layered perovskite Sr$_4$Ti$_3$O$_{10}$ (Ruddlesden-Popper type) with Pb occupying 1 of the Sr sites in every 2 formula units, σ = 0, P1, ideal-RP-cell axes, a ≤ b by PBEsol (remark: not checked against measurements; the cell is polar, so this may be a frozen ferroelectric's response; includes local shifts around the defects) -> point-charge polarization with formal ionic charges 6.1 μC cm⁻²
perovskite BaZrO$_3$ with 2 substitutional Gd_Ba and 1 V_Ba in 8 formula units, lowest-energy ordering among those sampled, stress-free, SG Pmm2, pseudocubic lattice parameters ordered a ≤ b ≤ c by PBEsol (remark: not checked against measurements; the cell is polar, so this may be a frozen ferroelectric's response; includes local shifts around the defects) -> point-charge polarization with formal ionic charges 19.7 μC cm⁻²
Zn/Nb-substituted BaTiO$_3$ in the perovskite structure (1 Ti-site Zn and 2 Ti-site Nb per 8 f.u.), zero-stress geometry with Cm symmetry, lowest-energy atomic arrangement found, axes chosen so that a$_{pc}$ ≤ b$_{pc}$ ≤ c$_{pc}$ by PBEsol (remark: not checked against measurements; the cell is polar, so this may be a frozen ferroelectric's response; includes local shifts around the defects) -> point-charge polarization with formal ionic charges 17.3 μC cm⁻²
perovskite BaZrO3 with 2 In for Zr and 1 O vacancy in 8 formula units, lowest arrangement found, stress-free, space group Pmm2, pseudocubic axes a ≤ b ≤ c by LDA (remark: not checked against measurements; the cell is polar, so this may be a frozen ferroelectric's response; includes local shifts around the defects) -> point-charge polarization with formal ionic charges 2.4 μC cm⁻²
Bi/Na-substituted CaTiO$_3$ in the perovskite structure (1 Ca-site Bi and 1 Ca-site Na per 8 f.u.), cell relaxed to zero stress, most favorable configuration found, in space group Pm, pseudocubic coordinate system with a ≤ b ≤ c by PBEsol (remark: not checked against measurements; the perovskite cell's tilts and polarity may come from its cation order; the cell is polar, so this may be a frozen ferroelectric's response; includes local shifts around the defects) -> point-charge polarization with formal ionic charges 13.5 μC cm⁻²
perovskite CaTiO$_3$:Bi,Sc (2 Bi_Ca + 2 Sc_Ti per 8 f.u.), SG P1, 1 SQS cell, unstressed, pc axes a ≤ b ≤ c by PBEsol (remark: not checked against measurements; the perovskite cell's tilts and polarity may come from its cation order; the cell is polar, so this may be a frozen ferroelectric's response; includes local shifts around the defects) -> point-charge polarization with formal ionic charges 15.9 μC cm⁻²
Sr-site-substituted SrTiO$_3$ in the perovskite structure (2 Pb per 8 f.u.), one quasi-random supercell, stress: none, space group: Pm, pseudocubic axes: a ≤ b ≤ c by LDA (remark: not checked against measurements; the cell is polar, so this may be a frozen ferroelectric's response; omits the quantum motion that keeps real SrTiO3 non-polar; includes local shifts around the defects) -> point-charge polarization with formal ionic charges 15.7 μC cm⁻²
cell of 16 MgO formula units in the NaCl structure with 4 Be substituting for Mg, one SQS realization, (111) film epitaxially clamped to VN, SG P1, axes pseudocubic, a ≤ b ≤ c by r2SCAN+rVV10 (remark: not checked against measurements; for one orientation of the dopants; the film keeps a shear from its dopants' order; includes local shifts around the defects) -> point-charge polarization with formal ionic charges 37.8 μC cm⁻²
Ruddlesden-Popper form of Ba$_4$Ti$_3$O$_{10}$, stress-free, space group Fmm2, the ideal Ruddlesden-Popper cell's axes a ≤ b by PBEsol (remark: not checked against measurements; the cell is polar, so this may be a frozen ferroelectric's response) -> point-charge polarization with formal ionic charges 15.1 μC cm⁻²
perovskite BaZrO$_3$:In,F (1 In_Zr + 1 F_O per 8 f.u.), cell relaxed to zero stress, most favorable configuration found, in space group Pm, pseudocubic coordinate system with a ≤ b ≤ c by r2SCAN+rVV10 (remark: not checked against measurements; the cell is polar, so this may be a frozen ferroelectric's response; its symmetry isn't settled; includes local shifts around the defects) -> point-charge polarization with formal ionic charges 1.7 μC cm⁻²
layered perovskite Sr$_5$Ti$_4$O$_{13}$ (Ruddlesden-Popper type) with Sn occupying 2 of the Ti sites in every 2 formula units, lowest arrangement found, stress-free, space group Cc, the ideal Ruddlesden-Popper cell's axes a ≤ b by LDA (remark: not checked against measurements; functionals disagree on whether it's polar; the cell is polar, so this may be a frozen ferroelectric's response; includes local shifts around the defects) -> point-charge polarization with formal ionic charges 1.3 μC cm⁻²
layered perovskite Sr$_5$Ti$_4$O$_{13}$ (Ruddlesden-Popper type) with Ba occupying 1 of the Sr sites in every 2 formula units, σ = 0, P1, ideal-RP-cell axes, a ≤ b by PBEsol (remark: not checked against measurements; functionals disagree on whether it's polar; the cell is polar, so this may be a frozen ferroelectric's response; includes local shifts around the defects) -> point-charge polarization with formal ionic charges 4.9 μC cm⁻²
Ruddlesden-Popper Sr5Ti4O13 with 2 Zr for Ti in 2 formula units, lowest arrangement found, stress-free, space group Cc, the ideal Ruddlesden-Popper cell's axes a ≤ b by LDA (remark: not checked against measurements; the cell is polar, so this may be a frozen ferroelectric's response; includes local shifts around the defects) -> point-charge polarization with formal ionic charges 2.7 μC cm⁻²
Ruddlesden-Popper Sr$_5$Ti$_4$O$_{13}$ with 1 La_Sr + 1 Al_Ti in a supercell of 2 formula units, lowest-energy arrangement found, stress-free, in P1, axes from the undistorted RP structure with a ≤ b by PBEsol (remark: not checked against measurements; functionals disagree on whether it's polar; the cell is polar, so this may be a frozen ferroelectric's response; includes local shifts around the defects) -> point-charge polarization with formal ionic charges 2.0 μC cm⁻²
rutile TiO$_2$ with 1 Ti replaced by La and 1 by P in a supercell of 16 formula units, stress-free P1 cell, most stable atomic arrangement found, axes from the ideal rutile unit cell (a ≤ b) by r2SCAN+rVV10 (remark: not checked against measurements; the rutile cell is partly reconstructed; the rutile cell can't hold a distortion that may lower it; the cell is polar, so this may be a frozen ferroelectric's response; undoped rutile TiO2 comes out much too soft; includes local shifts around the defects) -> point-charge polarization with formal ionic charges 34.5 μC cm⁻²
Sr-site-substituted SrZrO$_3$ in the perovskite structure (1 Mg per 8 f.u.), zero-stress geometry, space group Pm, pseudocubic axes labelled so that a ≤ b ≤ c by PBEsol (remark: not checked against measurements; the cell is polar, so this may be a frozen ferroelectric's response; includes local shifts around the defects) -> point-charge polarization with formal ionic charges 15.9 μC cm⁻²